Computed values

When vacancy-compensated Mg-doped zinc-blende GaN (18.8% of cation sites substituted, 6.25% of N sites vacant) (σ = 0, single SQS configuration, Ga<sub>39</sub>Mg<sub>9</sub>N<sub>45</sub>) is calculated with r2SCAN+rVV10, the volume per cation site is 23.64 Å³.
When polar orthorhombic (Pca21) ZrO2 with Sc on 12.5% of the cation sites and compensating vacancies on 3.12% of the O sites ((111) film at 0% biaxial strain, one quasi-random Zr28Sc4O62 cell, uniform polarization reversal with the polar and spacer layers swapping roles) is calculated with r2SCAN+rVV10 (remark: the polar phase is strongly distorted), the volume per cation site (at the transition state) is 33.80 Å³ and the calculated band gap (at the transition state) is 4.1 eV.
When zincblende Al<sub>0.75</sub>Sc<sub>0.25</sub>N containing substitutional Si (4.17 at.%, cation basis) and C (4.17 at.%, anion basis) (σ = 0, single SQS configuration, Al<sub>34</sub>Sc<sub>12</sub>Si<sub>2</sub>C<sub>2</sub>N<sub>46</sub>) is calculated with r2SCAN+rVV10, the volume per cation site is 22.62 Å³.
When Y- and V-codoped o-Hf<sub>0.5</sub>Zr<sub>0.5</sub>O<sub>2</sub> (Pca2₁), Y at 9.38% and V at 9.38% of the cation sublattice (unstressed, one Hf<sub>13</sub>Zr<sub>13</sub>Y<sub>3</sub>V<sub>3</sub>O<sub>64</sub> SQS, uniform polarization inversion, polar → tetragonal → reversed polar) is calculated with r2SCAN+rVV10 (remark: the polar phase is strongly distorted), the volume per cation site (at the transition state) is 33.81 Å³ and the calculated band gap (at the transition state) is 2.5 eV.